First-principles data

compound  symmetry  method  remark  effective mass of electrons [m₀]
LuScV₂O₈  I4̄, No. 82  mTASK  doubtful  3.11